Computed values

Crystal, Space group, experiment, Functional, Remark, Formation energy per atom [eV/atom]
Ni3Au2Ag3Sn4, P2/m, -, SevenNet-0 (machine-learned potential), -, -0.07
GeSnO2, P4mm, -, r2SCAN, doubtful: it includes the strain energy of another functional's geometry, -1.26
Mo4S7Se, P3m1, -, r2SCAN, doubtful: it includes the strain energy of another functional's geometry, -0.94
RbCd2AsSe, I-4m2, -, PBE+D3(BJ), doubtful: it includes the strain energy of another functional's geometry, -0.37
Pb3V2O7, I4/mmm, -, r2SCAN, -, -1.89
TiSi4C5, R3m, -, r2SCAN, doubtful: it includes the strain energy of another functional's geometry, -0.29
CsLaZr2Se6, P-6m2, -, PBE, doubtful: it includes the strain energy of another functional's geometry, -1.41
NbZr3O8, I4/mmm, -, SevenNet-l3i5 (machine-learned potential), -, -2.99
ErFe4Al8, I4/mmm, -, PBE, -, -0.43
ilmenite NaSbO3, -, -, PBE, -, -1.57
Sn2OS, P-4m2, -, rev-vdW-DF2, -, -0.65
Ba2InVO6, P4/mmm, -, PBEsol, -, -2.44
InGaSb2, P4/mmm, -, r2SCAN, -, 0.18
SrSnNb2O6, P4/mmm, -, LAK, doubtful: it includes the strain energy of another functional's geometry, -2.48
In3SbSe3Te3, Pm, -, PBE+D3(BJ), -, -0.31
Al4PAs3, Pmm2, -, PBEsol, -, -0.47
CsCl-type AuLi, Pm-3m, -, PET-MAD-S 1.6 (machine-learned potential), -, -0.54
InGaSe2, R3m, -, PBE+D3(BJ), -, -0.50
Mn6AuGaC2, P4/mmm, -, PBE, -, -0.11
Mn2Co4SiSb, R-3m, -, rVV10, -, -0.17
InGaN2, P3m1, -, MACE-MPA-0 (machine-learned potential), -, -0.18
CsSc2P2, I4/mmm, -, PBEsol, -, -0.99
InGaP2, P3m1, -, PBE, -, -0.28
Pb3Sn2S5, C2/m, -, PBEsol, -, -0.52
TaMoSe4, P-6m2, -, rev-vdW-DF2, -, -0.73
CsPbICl2, P4/mmm, -, r2SCAN, -, -1.59
AlB5N6, P-6m2, -, r2SCAN+D3(BJ), doubtful: it includes the strain energy of another functional's geometry, -0.83
PtAu, P-6m2, -, PET-OMAD-S (machine-learned potential), -, 0.05
19H-SiC, -, "SiC (β, cubic, F-43m): formation enthalpy -0.338 eV/atom (298 K)", PET-OMAD-S+D3(BJ) (machine-learned potential), -, -0.31
Ti2CN, Pmm2, -, AM05, doubtful: it includes the strain energy of another functional's geometry, -1.38
AgInIr4O8, F-43m, -, SevenNet-0 (machine-learned potential), -, -0.56
NaAsSe2, R-3m, -, PBEsol, -, -0.52